With PBE, we obtain for ordered Hf₀.₁₂₅Zr₀.₈₇₅O₂ in P1 (remark: doubtful: it includes the strain energy of another functional's geometry) a mixing energy relative to HfO₂ and ZrO₂ in the Pbca structure of 0.012 meV atom⁻¹.
Calculations on an isolated sheet of ordered CrBr₂.₅Cl₀.₅ with PBE (remark: doubtful) yield a VBM depth below vacuum of 6.2 eV.
With RPBE, we obtain for the (0001) facet of MnFe₂ in P3̄m1 (6.0-Å-thick slab) (remark: not the ground state; doubtful) a mean density of states in a window of roughly ±0.2 eV centred on EF of 1.298 states/eV per atom, a spin polarisation of the electronic states near the Fermi level of -13.60 % and a largest atomic spin magnetic moment of 1.392 Bohr magnetons.
With MACE-MPA-0 (machine-learned potential), we obtain for the (010) facet of W₃SiGe₅ in Fmm2 (7.1-Å-thick slab) a surface energy per unit area of 1.2 J m⁻².